zinc blende ZnO with Mg on 25% of the cation sites, stress-free, one quasi-random Zn36Mg12O48 cell / r2SCAN+rVV10 (remark: not checked against measurements) / energy relative to the wurtzite phase: 24.7 meV per formula unit
reaction NiCp(NO)(g) + 2 SiH4(g) → NiSi2(s) + 2 C2H2(g) + CO(g) + 3 H2(g) + NH3(g) / optB88-vdW//rev-vdW-DF2 (remark: this method missed its lab check, putting depositions too far uphill) / electronic reaction energy: 1.25 eV / reaction free energy with each gas at 1 bar (200 °C): -1.56 eV / reaction free energy with each gas at 1 bar (300 °C): -2.11 eV / reaction free energy with each gas at 1 bar (400 °C): -2.68 eV
single Ir adatom at a B-type step on Ir(111) / RPBE / energy at the step's foot relative to the terrace: -0.972 eV
bare Mo(110), MoO2Cl2 adsorbed on a full inhibitor layer of trimethoxy(phenyl)silane (bound by SiPh(OMe)3 → SiC9H13O3* + ½ H2; 1.3 per nm²), less one molecule per cell,, 1.54 nm² cell / r2SCAN+rVV10 / shortest distance from the molecule's O to the surface's Mo: 2.09 Å / shortest distance from the molecule's Mo to the surface's Mo: 2.46 Å / height of the precursor's Mo above the undisturbed layer's top heavy atom: -3.4 Å / net Bader charge of the adsorbed molecule: -2.59 e
substrate-free HfO$_2$ film with a thickness of 6 cation layers, cut parallel to the (100) plane of the polar Pca21 crystal, polar axis ∥ c, double-sided H$_2$O adsorption at 3 per 25 Å² per face / LDA on r2SCAN+rVV10 geometries (remark: the same calculation in r2SCAN+rVV10 missed its lab check) / surface energy (mean of both faces, relative to the crystal and free H2O at 0 K): -1.10 J/m² / energy change from the bare film (per H2O taken up, negative if favorable): -1.582 eV
an isolated pair of neutral Sc and Ti atoms, lowest electronic state found, relative to the separate atoms / scalar-relativistic CCSD(T) (remark: not checked against measurements) / interaction energy (0.3 Å apart): 3655.1 eV / interaction energy (0.35 Å apart): 2475.0 eV / interaction energy (0.4 Å apart): 1725.0 eV / interaction energy (0.45 Å apart): 1242.8 eV / interaction energy (0.5 Å apart): 924.7 eV / interaction energy (0.6 Å apart): 540.6 eV
Langmuir–Hinshelwood step cyclo[CCCH(O)CHCH](a) + O(a) → cyclo[CCCCH(O)CH](a) + OH(a) over Ru(10$\bar{1}$5) / harmonic transition-state theory on optB88-vdW//rev-vdW-DF2 (remark: the same calculation in rev-vdW-DF2 missed its lab check on barriers) / log10 of the forward rate constant in s⁻¹ (200 °C, per site at unit coverages): -4.4 / log10 of the forward rate constant in s⁻¹ (300 °C, per site at unit coverages): -1.2 / log10 of the forward rate constant in s⁻¹ (400 °C, per site at unit coverages): 1.0 / log10 of the backward rate constant in s⁻¹ (300 °C, per site at unit coverages): 2.5
non-crystalline In–Ga–Zn oxide with [In]:[Ga]:[Zn] = 1:2:1, Zn atom (bonded to 4 O; 2.58 Å from the defect) at an O vacancy holding two H (charge +2; as one H on metal and a hydroxyl; the missing O was bonded to 2 In, 1 Ga and 1 Zn; nearest metals Zn at 2.0 Å, Ga at 2.1 Å, In at 2.5 Å, In at 2.9 Å and Ga at 3.2 Å) / LAK on r2SCAN geometries (remark: such values missed their lab check; a learned potential made the glass) / quadrupole coupling C_Q of ⁶⁷Zn: -22.3 MHz
dissociative electron ionisation of an isolated GeF$_4$(OH$_2$) molecule into GeF$_3$(OH$_2$)⁺, atomic fluorine and 2 outgoing electrons / PBE0-D3(BJ)//ωB97X-D3(BJ) (remark: not checked against measurements) / thermochemical threshold energy at 0 K: 12.78 eV
gaseous InMe2(NSi2H6), name: (disilylamido)dimethylindium / PBE0-D3(BJ)//ωB97X-D3(BJ) (remark: not checked against measurements) / vertical ionization energy: 8.75 eV / adiabatic ionization energy: 8.04 eV / adiabatic electron affinity: 0.85 eV / anion vertical detachment energy: 1.78 eV
amorphous Al2O3 with 7.2 OH per nm², reaction O-H* + TiCl4 → O-TiCl3* + HCl, 1.11 nm² cell / rev-vdW-DF2//r2SCAN+rVV10 (remark: r2SCAN+rVV10 missed its lab check on barriers; one patch of a glass that a learned potential made; other bonds change too; the slab has a lower form) / activation barrier (from the adsorbed state): 0.54 eV / transition-state energy (relative to the separated reactants): -0.73 eV
[1$\bar{1}$0] asymmetric tilt Σ3 (55$\bar{7}$)/($\bar{1}$$\bar{1}$3) GB of C (diamond structure) / r2SCAN (remark: not checked against measurements; a lower structure may exist; may depend on the cell's size) / grain boundary energy: 2.566 J/m² / excess volume per area: 0.31 Å
C-substituted InP (F-43m, P-site dopant fraction 6.25%, dopant concentration 1.2×10²¹ cm⁻³), neutral dopants in a periodic supercell, lattice constants fixed at the undoped r2SCAN+rVV10 values, without SOC / LAK on r2SCAN geometries (remark: not checked against measurements) / shift of the valence band edge on doping (aligned at the host's cores): 0.091 eV / spectral weight kept by the valence band edge: 98 % / share of the valence band edge on C: 5.7 % / shift of the conduction band edge on doping (aligned at the host's cores): -0.141 eV / spectral weight kept by the conduction band edge: 94 % / share of the conduction band edge on C: 4.5 %
product complex of the gas-phase ligand exchange Rh(hfac)(CO)2 + Al(CH3)3 → Rh(CH3)(CO)2 + Al(hfac)(CH3)2, singlet; hfac: hexafluoroacetylacetonate / ωB97M-V//ωB97X-D3(BJ) (remark: not checked against measurements) / enthalpy at 298 K relative to the separated reactants: -158.4 kJ/mol
amorphous In-Ga oxide (In:Ga = 1:5), O atom (neighbours Ga at 1.84 Å (which has 4 O), Ga at 1.89 Å (3 O), Ga at 2.13 Å (4 O); 2.36 Å from the defect) at an O vacancy holding one H (charge 0; as H on metal; the missing O was bonded to 3 Ga; nearest metals Ga at 1.6 Å, Ga at 1.9 Å, Ga at 2.3 Å, Ga at 3.4 Å and Ga at 3.6 Å) / LAK on r2SCAN geometries (remark: not checked against measurements; a learned potential made the glass; this form is never the stable one in HSE06) / isotropic ¹⁷O hyperfine coupling: -47.7 MHz / principal ¹⁷O hyperfine value (smallest in size): -36.0 MHz / principal ¹⁷O hyperfine value (middle in size): -36.2 MHz / principal ¹⁷O hyperfine value (largest in size): -71.0 MHz
short-circuited W(110)/Hf$_{0.5}$Zr$_{0.5}$O$_2$(001)/W(110) capacitor with a polar Pca2_1 film, 4 cation planes thick, ordered alloy, bcc W strained to fit the film, abrupt single-domain model, polarization counted from cubic fluorite, planes counted from the interface that the polarization points away from / r2SCAN+rVV10 (remark: not checked against measurements) / mean cation Bader charge in cation plane 1: 2.45 e / mean cation Bader charge in cation plane 2: 2.67 e / mean cation Bader charge in cation plane 3: 2.66 e / mean cation Bader charge in cation plane 4: 2.27 e
gas-phase dissociation GeCl3(SMe)⁺ → GeCl2(SMe)⁺ + Cl / ωB97M-V//ωB97X-D3(BJ) (remark: not checked against measurements) / dissociation energy at 0 K: 2.04 eV
Y–Xe pair (neutral atoms, isolated), spin-polarized (unrestricted), lowest state found / scalar-relativistic CCSD(T) (remark: unlike r2SCAN's) / net number of unpaired spins (1.5 Å apart): 1
a-InGaZnO$_4$ (6.9 OH/nm²), surface Zn atom (bonded to 4 O; 2.6 Å below the adsorbate-free surface's top heavy atom) beside intact adsorbed ZnCl2, coverage = 0.86/nm2 / r2SCAN ΔSCF on r2SCAN+rVV10 geometries (remark: its lab check passed, but had no case like this; one small patch, and a learned potential made the glass; the surface is metastable, as it has a lower form; a bond of the surface opens) / core-level Zn 2p3/2 binding-energy shift (relative to the substrate's own line): 0.04 eV / initial-state part of the Zn 2p3/2 shift (relative to the substrate's own line): -0.18 eV / final-state (screening) part of the Zn 2p3/2 shift (relative to the substrate's own line): 0.22 eV
superlattice extrinsic stacking fault on (1 1 1) with displacement vector 1/3[-1 -1 2] on each of two planes in L12 Al3Sc / RPBE (remark: not checked against measurements) / stacking fault energy: 0.127 J/m²
non-crystalline In–Ga–Zn oxide with [In]:[Ga]:[Zn] = 2:1:1, In atom (bonded to 5 O and 1 H; to 6 O without the defect; 2.07 Å from the defect) at an O vacancy holding one H (charge +1; as H on metal; the missing O was bonded to 2 In and 1 Ga; nearest metals In at 2.1 Å, In at 2.1 Å, Ga at 2.8 Å, Zn at 3.7 Å and Ga at 3.9 Å) / HSE06 on r2SCAN geometries (remark: such values missed their lab check, which had only other elements; a learned potential made the glass; includes a lasting rearrangement of the glass) / quadrupole coupling C_Q of ¹¹⁵In: 184 MHz
TiN (space group Fm-3m), under a constant hydrostatic pressure of 8 GPa, in tension along [111], other stresses relaxed, stress and strain counted from the hydrostatic state / r2SCAN / distance between the Ti-N neighbours that the load stretches most (at 12.5% tensile strain): 2.154 Å / distance between the Ti-N neighbours that the load stretches most (at 15% tensile strain): 2.169 Å / distance between the Ti-N neighbours that the load stretches most (at 17.5% tensile strain): 2.184 Å
c-silicon, substitutional gallium paired with substitutional zinc, charge 0, spin 1/2, about Cs symmetry, nucleus: Ga with 3 Si at 2.36 to 2.38 Å, part of the defect, 4.12 Å from the atom with the most spin / HSE06 (remark: probably depends on the cell's size; the isotropic part lacks core polarization) / isotropic ⁶⁹Ga hyperfine coupling a: -17.1 MHz / axial ⁶⁹Ga hyperfine coupling b (A∥ = a + 2b): 6.58 MHz
the gas-phase reaction InCl2(OMe) → InHCl2 + HCHO / CCSD(T)//PBE0-D3(BJ) (remark: not checked against measurements) / reaction enthalpy at 298 K: 92.0 kJ/mol